Simulation summary

We ran PBEsol on hafnium tungsten oxide (Hf<sub>3</sub>WO<sub>8</sub>) (Immm) and found that its density of states within about 0.4 eV of the Fermi level is 0.490 states/eV per atom, its shear modulus (Hill average) is 83.10 GPa, its Young's modulus (Hill average) is 223.0 GPa, its Poisson's ratio (Hill average) is 0.342, its longitudinal speed of sound in a polycrystal is 5.988 km/s and its transverse speed of sound in a polycrystal is 2.937 km/s. We ran r2SCAN+SOC on MoRuAu (Fmm2) and found that its density of states within about 0.4 eV of the Fermi level is 0.747 states/eV per atom. When Pb<sub>4</sub>Hg<sub>2</sub>S<sub>3</sub>Se<sub>3</sub> (C2/m) is calculated with PBEsol, the density of states within about 0.4 eV of the Fermi level is 0.158 states/eV per atom. When TiMo<sub>3</sub>Se<sub>2</sub>Te<sub>6</sub> (P3m1) (-1% [1-100] uniaxial strain) is calculated with LAK, the density of states within about 0.4 eV of the Fermi level is 0.232 states/eV per atom. When NiSn4 (Fmmm) is calculated with r2SCAN, the density of states within about 0.4 eV of the Fermi level is 0.438 states/eV per atom and the highest zone-centre vibration of the computed cell is 182.9 cm⁻¹. We ran HSE06 on the Hf-Nb-Pd compound HfNbPd (P4/nmm) and found that its density of states within about 0.4 eV of the Fermi level is 0.617 states/eV per atom. We ran mBEEF on the Ta-Nb-Pt-Pd compound TaNbPt<sub>2</sub>Pd<sub>8</sub> (C2/m) and found that its density of states within about 0.4 eV of the Fermi level is 0.638 states/eV per atom. We ran LDA on the Pt-Cu-Ag compound Pt<sub>2</sub>Cu<sub>5</sub>Ag (I4/mmm) and found that its density of states within about 0.4 eV of the Fermi level is 0.422 states/eV per atom. We ran HSE12s+SOC on the Ta-Nb-W-Mo compound TaNbW<sub>8</sub>Mo<sub>2</sub> (Cm) and found that its density of states within about 0.4 eV of the Fermi level is 0.315 states/eV per atom and its energy of mixing from NbW4Mo and TaW4Mo in the Amm2 structure is 0.078 meV/atom. We ran LDA on Hf<sub>4</sub>ZrS<sub>9</sub>Te (P3m1) and found that its density of states within about 0.4 eV of the Fermi level is 0.185 states/eV per atom. When TiNb3Al4 (Pm) is calculated with PBEsol, the density of states within about 0.4 eV of the Fermi level is 0.641 states/eV per atom, the shear modulus (Hill average) is 67.55 GPa, the Young's modulus (Hill average) is 175.3 GPa, the highest zone-centre vibration of the computed cell is 354.6 cm⁻¹, the energy of mixing from TiAl and NbAl in the Pnma structure is -1.720 meV/atom and the Poisson's ratio (Hill average) is 0.297. When ZrNiB4 (Cmmm) is calculated with WC, the density of states within about 0.4 eV of the Fermi level is 0.302 states/eV per atom. When Ga<sub>2</sub>AlNAs<sub>2</sub> (Cm) is calculated with AM05, the density of states within about 0.4 eV of the Fermi level is 0.042 states/eV per atom. We ran r2SCAN on barium calcium nitride (BaCaN<sub>4</sub>) (C2) and found that its density of states within about 0.4 eV of the Fermi level is 0.473 states/eV per atom. We ran WC on the Ba-Sr-Pt compound Ba<sub>2</sub>Sr<sub>3</sub>Pt (C2/m) and found that its density of states within about 0.4 eV of the Fermi level is 0.838 states/eV per atom. We ran LDA on the Pt-Cu-Al compound Pt<sub>2</sub>CuAl<sub>3</sub> (P4/mmm) and found that its density of states within about 0.4 eV of the Fermi level is 0.287 states/eV per atom.